* HfSSe on MoTeS: r2SCAN+rVV10 with HSE06 band edges (remark: this method failed a lab check: barrier for holes) ΔE$_v$ (MoTeS relative to HfSSe) -0.0298 eV
* Mg(OH)2 on WSe2: r2SCAN+rVV10 with HSE06 band edges (remark: this method failed a lab check: barrier for holes) ΔE$_v$ (WSe$_2$ relative to Mg(OH)$_2$) 0.396 eV
* PtTeS/ZrSe$_2$ heterobilayer: r2SCAN+rVV10 with HSE06 band edges (remark: this method failed a lab check: barrier for holes) ΔE$_v$ (ZrSe$_2$ relative to PtTeS) 0.441 eV
* GaS/MoTeS heterobilayer: r2SCAN+rVV10 with HSE06 band edges (remark: this method failed a lab check: barrier for holes) ΔE$_v$ (MoTeS relative to GaS) 0.601 eV
* PtSTe/PtS$_2$ heterobilayer: r2SCAN+rVV10 with HSE06 band edges (remark: this method failed a lab check: barrier for holes) ΔE$_v$ (PtS$_2$ relative to PtSTe) -1.65 eV
* HfNBr/SnSe$_2$ heterobilayer: r2SCAN+rVV10 with HSE06 band edges (remark: this method failed a lab check: barrier for holes) ΔE$_v$ (SnSe$_2$ relative to HfNBr) 0.486 eV
* GeS/SnS$_2$ heterobilayer: r2SCAN+rVV10 with HSE06 band edges (remark: this method failed a lab check: barrier for holes) ΔE$_v$ (SnS$_2$ relative to GeS) -1.77 eV
* PtSeTe/WSi$_2$N$_4$ heterobilayer: r2SCAN+rVV10 with HSE06 band edges (remark: this method failed a lab check: barrier for holes) ΔE$_v$ (WSi$_2$N$_4$ relative to PtSeTe) -0.938 eV
* TiNBr/MoSi$_2$N$_4$ heterobilayer: r2SCAN+rVV10 with HSE06 band edges (remark: unreliable, as it has next to no gap; this method failed a lab check: barrier for holes) ΔE$_v$ (MoSi$_2$N$_4$ relative to TiNBr) 0.807 eV
* WTe$_2$/ZrS$_2$ heterobilayer: r2SCAN+rVV10 with HSE06 band edges (remark: unreliable, as it has next to no gap; this method failed a lab check: barrier for holes) ΔE$_v$ (ZrS$_2$ relative to WTe$_2$) -2.05 eV
* LaOI/PtO$_2$ heterobilayer: r2SCAN+rVV10 with HSE06 band edges (remark: this method failed a lab check: barrier for holes) ΔE$_v$ (PtO$_2$ relative to LaOI) -1.20 eV
* WTe$_2$/MoTe$_2$ heterobilayer: r2SCAN+rVV10 with HSE06 band edges (remark: this method failed a lab check: barrier for holes) ΔE$_v$ (MoTe$_2$ relative to WTe$_2$) -0.318 eV